Computed values

orthorhombic tantalum gallium nitride Ta4Ga2N in Pbam by r2SCAN+rVV10 → ρ_calc 13.60 g/cm3, decomposition energy ΔEd (compound minus competing phases) 117 meV/atom, E_coh per atom 6.89 eV/atom, electronic DOS g(EF) 0.32 per eV per atom
triclinic As7AuIn24Se48 in P1, no spin by r2SCAN+rVV10 → ρ_calc 5.53 g/cm3, E_coh per atom 3.23 eV/atom